First-principles data

At the r2SCAN level, Fe3B (P42/n) shows a cell volume per atom of 9.9 Å^3/atom.
At the r²SCAN+rVV10 level, Ba8Pd3Ag (R-3m) shows a cell volume per atom of 45.3 Å^3/atom.